First-principles data

| formula | case | theory | remark | result |
|---|---|---|---|---|
| isolated slab with 5 metal-atom layers built from bulk antipolar Pbca Hf0.5Zr0.5O2 in the (011) orientation | 10.0 x 5.2 x 5.1 Å reference cell for hkl, interleaved Hf and Zr planes, uncovered surfaces | r²SCAN+rVV10 | not checked against measurements; it may have no barrier to the lower form; only metastable | spacing between cation layers 1 and 2 (counted from the face with the higher vacuum level) 1.642 Å; spacing between cation layers 2 and 3 (counted from the face with the higher vacuum level) 1.841 Å; spacing between cation layers 3 and 4 (counted from the face with the higher vacuum level) 1.866 Å; spacing between cation layers 4 and 5 (counted from the face with the higher vacuum level) 1.654 Å |
| freestanding ZrO2 membrane with (001) faces and 6 cation layers, derived from the polar oIII polymorph (Pca2_1) | bulk polarization along c, both surfaces with 2 NH3 adsorbed apiece per 27 Å² cell, surface polarity assigned as cleaved | r²SCAN+rVV10 | not checked against measurements; the film left that phase as it relaxed, and what it became depends on the search | spacing between cation layers 1 and 2 (counted from the polarization's positive face) 2.285 Å; spacing between cation layers 2 and 3 (counted from the polarization's positive face) 2.846 Å; spacing between cation layers 3 and 4 (counted from the polarization's positive face) 2.317 Å; spacing between cation layers 4 and 5 (counted from the polarization's positive face) 2.844 Å; spacing between cation layers 5 and 6 (counted from the polarization's positive face) 2.321 Å |
| freestanding HfO2 membrane with (001) faces and 6 cation layers, derived from the polar oIII polymorph (Pca2_1) | polar axis [001], coverage of 1 H2O per 26 Å² on each face, with 1 H⁺ per 26 Å² shifted from the positive face to the negative face | r²SCAN+rVV10 | not checked against measurements | spacing between cation layers 1 and 2 (counted from the polarization's positive face) 2.420 Å; spacing between cation layers 2 and 3 (counted from the polarization's positive face) 2.504 Å; spacing between cation layers 3 and 4 (counted from the polarization's positive face) 2.507 Å; spacing between cation layers 4 and 5 (counted from the polarization's positive face) 2.520 Å; spacing between cation layers 5 and 6 (counted from the polarization's positive face) 2.499 Å |
| a free-standing (001) film of 6 cation layers cut from anatase (I41/amd) TiO2 | at -2% biaxial strain, bare | r²SCAN+rVV10 | not checked against measurements | spacing between cation layers 1 and 2 (counted from the surface, mean of both faces) 2.393 Å; spacing between cation layers 2 and 3 (counted from the surface, mean of both faces) 2.466 Å; spacing between cation layers 3 and 4 (counted from the surface, mean of both faces) 2.456 Å |
| a free-standing (10-10) film of 6 cation layers cut from α (corundum, R-3c) Al2O3 | indexed on a 4.8 × 4.8 × 13.0 Å cell, bare | r²SCAN+rVV10 | not checked against measurements | spacing between cation layers 1 and 2 (counted from the surface, mean of both faces) 1.113 Å; spacing between cation layers 2 and 3 (counted from the surface, mean of both faces) 1.591 Å; spacing between cation layers 3 and 4 (counted from the surface, mean of both faces) 1.227 Å |
| self-standing CeO2(110) film of 8 cationic layers derived from the bulk Fm-3m fluorite structure | 1 O per face in a 42 Å² surface unit cell, each replaced with 2 F | r²SCAN+rVV10 | not checked against measurements | spacing between cation layers 1 and 2 (counted from the surface, mean of both faces) 1.799 Å; spacing between cation layers 2 and 3 (counted from the surface, mean of both faces) 1.975 Å; spacing between cation layers 3 and 4 (counted from the surface, mean of both faces) 1.894 Å; spacing between cation layers 4 and 5 (counted from the surface, mean of both faces) 1.939 Å |